| crystal | space group | system | theory | remark | formation energy E_f of the most favorable swap defect between two different elements [eV] |
|---|---|---|---|---|---|
| rhombohedral ZrBaNaSbO₆ | R3, #146 | - | DFT-r2SCAN | - | 0.07 |
| tetragonal W₅Si₆ | I4/mmm, #139 | elements: metals | DFT-r2SCAN | - | 3.88 |
| monoclinic Ta₃ZrN₆ | P2₁/m, #11 | - | DFT-r2SCAN | - | 0.63 |
| monoclinic CuTmBaS₃ | P2₁/m, #11 | - | DFT-r2SCAN | another defect is cheaper | 2.37 |
| orthorhombic Y₂Po₃ | Fddd, #70 | - | DFT-r2SCAN | another defect is cheaper | 5.76 |
| tetragonal OsSmGe | I4/mmm, #139 | elements: metals | DFT-r2SCAN | - | 3.16 |
| cubic TaAg₃Se₄ | P4̄3m, #215 | elements: metals | r²SCAN+rVV10 | - | 2.81 |
| tetragonal Pt₃Mo | I4/mmm, #139 | elements: metals | DFT-r2SCAN | - | 0.55 |
| KRh2Sb2 | Pnma | - | r²SCAN+rVV10 | another defect is cheaper | 2.70 |
| B2 AlIr | Pm3̄m, #221 | - | DFT-r2SCAN | - | 4.10 |
| PaCuSi | P63/mmc | - | DFT-r2SCAN | - | 1.07 |
| orthorhombic MnPaGe | Pnma, #62 | elements: metals | DFT-r2SCAN | - | 1.82 |
| hexagonal Ni₂Co₃Y | P6/mmm, #191 | elements: metals | DFT-r2SCAN | - | 0.07 |
| orthorhombic CuZrSi | Pnma, #62 | elements: metals | DFT-r2SCAN | - | 1.25 |
| orthorhombic FeZrGe₂ | Pbam, #55 | - | DFT-r2SCAN | - | 2.11 |
| monoclinic iron orthotantalate (FeTaO₄) | C2/m, #12 | - | r²SCAN+U | - | 1.09 |
| orthorhombic Ni₅Si | Cmmm, #65 | - | DFT-r2SCAN | - | 0.55 |
| tetragonal VLi₃Se₄ | I4̄2m, #121 | elements: metals | DFT-r2SCAN | - | 2.64 |
| orthorhombic Al₉Ba₂ | Cmcm, #63 | elements: metals | DFT-r2SCAN | - | 2.46 |
| full-Heusler SnZrRu₂ | - | elements: metals | DFT-r2SCAN | - | 1.64 |
| orthorhombic AgThCsPo₃ | Cmcm, #63 | elements: metals | r²SCAN+rVV10 | - | 2.21 |
| orthorhombic Cu₂BaGeSe₂S₂ | Ama2, #40 | - | DFT-r2SCAN | another defect is cheaper | 2.20 |
| orthorhombic manganese aluminum (MnAl) | Pmma, #51 | - | DFT-r2SCAN | - | 0.86 |
| orthorhombic Cu₂SiS₃ | Cmc2₁, #36 | elements: metals | DFT-r2SCAN | - | 1.16 |